Calculated properties

rhombohedral ordered Ga0.5Al1.5O3 [R-3], R-3 chemical order, 50% hetero-pairs
functional: PBE
energy per atom referenced to the R3 atomic arrangement: 3.396 meV per atom

rhombohedral AlGa2O6Sc [R-3], R-3 chemical order, 100% hetero-pairs
functional: r2SCAN
remark: doubtful: it includes the strain energy of another functional's geometry
energy per atom referenced to the R3 atomic arrangement: 13.55 meV per atom

Sc3GaO6 [R-3]
functional: vdW-DF-cx
remark: doubtful: it includes the strain energy of another functional's geometry
energy per atom referenced to the R3 atomic arrangement: -7.023 meV per atom

rhombohedral ordered In0.5Ga1.5O3 [R-3], R-3 chemical order, 12% hetero-pairs
functional: PBEsol
energy per atom referenced to the R3 atomic arrangement: 2.415 meV per atom

rhombohedral Al2InO6Sc [R32], R32 chemical order, 0% hetero-pairs
functional: MACE-MPA-0 (machine-learned potential)
energy per atom referenced to the R3 atomic arrangement: -2.440 meV per atom

InGaAl2O6 [R32], R32 order with 0% unlike pairs
functional: PBEsol
energy per atom referenced to the R3 atomic arrangement: 1.360 meV per atom

rhombohedral In3O6Sc [R-3]
functional: HSE06
remark: doubtful: it includes the strain energy of another functional's geometry
energy per atom referenced to the R3 atomic arrangement: -5.967 meV per atom

rhombohedral Na2NbO6Sb [R-3], R-3 chemical order, 0% hetero-pairs
functional: PBE
energy per atom referenced to the R3 atomic arrangement: -41.90 meV per atom

Li2SbAsO6 [R-3], R-3 order with 0% unlike pairs
functional: SCAN
energy per atom referenced to the R3 atomic arrangement: 26.86 meV per atom

rhombohedral Ga3O6Sc [R-3], R-3 chemical order, 29% hetero-pairs
functional: r2SCAN+D3(BJ)
energy per atom referenced to the R3 atomic arrangement: -1.886 meV per atom

In3GaO6 [R32], R32 order with 50% unlike pairs
functional: SevenNet-l3i5 (machine-learned potential)
energy per atom referenced to the R3 atomic arrangement: 18.45 meV per atom

TlInV2O6 [R-3], R-3 order with 100% unlike pairs
functional: MS2
remark: doubtful: it includes the strain energy of another functional's geometry
energy per atom referenced to the R3 atomic arrangement: 9.043 meV per atom

rhombohedral CdP2S6Sn [R-3], R-3 chemical order, 0% hetero-pairs
functional: PET-OMat-S (machine-learned potential)
remark: doubtful: it includes the strain energy of another functional's geometry
energy per atom referenced to the R3 atomic arrangement: 2.526 meV per atom

Sc2InGaO6 [R-3], R-3 order with 0% unlike pairs
functional: PBEsol
energy per atom referenced to the R3 atomic arrangement: 7.659 meV per atom

rhombohedral GaIn2O6Sc [R-3], R-3 chemical order, 100% hetero-pairs
functional: PBE
energy per atom referenced to the R3 atomic arrangement: 2.834 meV per atom

rhombohedral Li2NbO6Ta [R-3], R-3 chemical order, 0% hetero-pairs
functional: SevenNet-l3i5 (machine-learned potential)
energy per atom referenced to the R3 atomic arrangement: -1.758 meV per atom